At the r2SCAN+rVV10 level, polar orthorhombic (Pca21) Hf0.5Zr0.5O2 with Y on 3.12% of the cation sites and F on 1.56% of the anion sites (stress-free, one quasi-random Zr16Hf15YO63F cell, uniform polarization reversal with oxygen crossing the cation planes, through Pbcm) (remark: not checked against measurements) shows a switching barrier of 144.4 meV per formula unit, an energy of the reversed state relative to the start, with the dopants left in place of 0.5 meV per formula unit and a spontaneous polarization (half the charge switched along c) of 66.3 μC/cm².

According to HSE06 on r2SCAN+rVV10 geometries, orthorhombic Pca21 HfO2 in which La atoms clustered next to one another take 12.5% of the metal sites and 3.12% of the O atoms are removed to balance the charge (free of stress, Hf28La4O62 per cell, easiest unconstrained route found for 180° polarization switching in 32 formula units) (remark: not checked against measurements; the polar phase is strongly distorted) has a switching barrier of 5.5 meV per formula unit.